compound	case	theory	remark	d_min(B–H) [Å]	longest B–H bond length [Å]	internuclear distance of the boron-boron bond [Å]	Δz above the uppermost heavy atom of the adsorbate-free surface [Å]
bare β-Ga2O3 (010) surface	B atom (in B2H5; bonded to 4 H and B) of reacted B2H6 (split into B2H5 (on O) and H (on Ga)), coverage 0.73 per nm²	r2SCAN+rVV10	the surface is metastable, as it has a lower form; other products may be lower	1.19	1.29	1.75	2.9